HSE06 gives a Ga atom occupying an In site in amorphous indium-oxygen (40 at.% In and 60 at.% O) (remark: this method failed its lab check; a learned potential made the glass; the carrier often lies away from the defect) a site-to-site standard deviation of the ε(+1/0) transition level relative to the valence band maximum of 0.26 eV.